Computed values

According to optB88-vdW, LaRhSn3 (I4mm) has a DOS within ~0.4 eV of E_F of 0.362 states/eV per atom.
At the r2SCAN-L level, Cr substituting for Ir in NbIr3 (Pm-3m) (1 in 24) shows a DOS within ~0.4 eV of E_F of 0.458 states/eV per atom, a DOS spin polarization near E_F of -3.06 %, a total spin magnetic moment of the cell of 2.436 Bohr magnetons and a max. atomic spin moment m_s of 2.414 Bohr magnetons.
At the r2SCAN meta-GGA level, a neutral S interstitial (S_i) in Sc6S5 (C2/m) (33-atom simulation cell) shows a DOS within ~0.4 eV of E_F of 0.514 states/eV per atom.
At the DFT-LDA level, a neutral O interstitial in Ca4MgAg3 (P4/mmm) (32-atom cell) shows a DOS within ~0.4 eV of E_F of 0.691 states/eV per atom.
According to HSE06 hybrid DFT, a neutral Nb vacancy in SrNbO3 (R-3c) (40-atom cell) (remark: doubtful) has a DOS within ~0.4 eV of E_F of 0.104 states/eV per atom.
According to DFT (PBEsol), Zr5Mo (P-1) has a DOS within ~0.4 eV of E_F of 1.314 states/eV per atom.
According to HSE12s, Sc2InS4 (I41/amd) has a DOS within ~0.4 eV of E_F of 0.290 states/eV per atom.
According to DFT (PBEsol), Nb12InSb3 (Pmmm) has a DOS within ~0.4 eV of E_F of 0.975 states/eV per atom.